r²SCAN predicts that Zr6GeSb2 (P-62m) (P-62m order with 50% unlike pairs) has a lattice constant a of 7.589 Å, a length of lattice vector c of 3.957 Å, a ρ of 7.265 g/cc and a ⟨dNN⟩ of 2.865 Å. r²SCAN gives CoGaGe (Pnma) a lattice constant a of 7.768 Å, a cell parameter along the b axis of 3.978 Å, a length of lattice vector c of 5.574 Å, a ρ of 7.762 g/cc, a ⟨dNN⟩ of 2.382 Å and a min. Co–1NN distance of 2.371 Å. r²SCAN predicts that Ti4CrN5 (I4/mmm) has a lattice constant a of 2.990 Å, a length of lattice vector c of 21.08 Å, a ρ of 5.524 g/cc and a ⟨dNN⟩ of 2.088 Å. r2SCAN+D3(BJ) gives WMo3Se8 (P-6m2) a lattice constant a of 3.301 Å, a length of lattice vector c of 26.04 Å, a ρ of 7.455 g/cc and a ⟨dNN⟩ of 2.527 Å.